Calculated properties

According to r²SCAN with the RPA's correction, the neutral tin vacancy (VSn) in Cu3Au-type Pt3Sn has an energy of a vacancy of Sn with the RPA's correction of 3.01 eV.